Formula	Case	Method	Ground-state QTAIM charge of C [e]	Atoms-in-molecules (AIM) charge on C with the core vacancy present and its charge counted [e]	Gain in QTAIM electron population of the adsorbate due to the core hole (exaggerates the charge transfer)	Range (max − min) of C 1s shifts over like atoms in the initial-state approximation [eV]
hydroxylated α-cristobalite SiO<sub>2</sub>(101) (single silanols, 4.9 OH/nm²)	C atom (in a molecule with no bond to the surface; bonded to H and 2 C; one of 5 alike) of intact adsorbed aniline, coverage 0.61 × 10¹⁴ cm⁻²	r2SCAN on r2SCAN+rVV10 geometries	0.08	-1.23	0.06	0.31